Calculated properties

HfZrTi2O8 (Cm, monoclinic)
functional: WC
remark: doubtful: it includes the strain energy of another functional's geometry
ΔHf: -3.32 eV/atom

Gd2HfO5 (Cmcm)
functional: PBE+U
ΔHf: -3.93 eV/atom

Sc2YN3 (P-3m1, trigonal)
functional: DFT (PBEsol)
ΔHf: -1.98 eV/atom

Pb3C2Ge (Cm, monoclinic)
functional: DFT (PBE)
remark: doubtful: it includes the strain energy of another functional's geometry
ΔHf: 1.12 eV/atom

Ta5VC3N3 (Imm2)
functional: DFT (PBE)
remark: doubtful: it includes the strain energy of another functional's geometry
ΔHf: -0.77 eV/atom

TaNbHfN3 (Amm2, orthorhombic)
functional: r2SCAN meta-GGA
ΔHf: -1.42 eV/atom

Au6InSn (P4/mmm, tetragonal)
functional: DFT (PBEsol)
ΔHf: -0.06 eV/atom

Ge2SbPTe5 (P3m1, trigonal)
functional: DFT-LDA
ΔHf: -0.03 eV/atom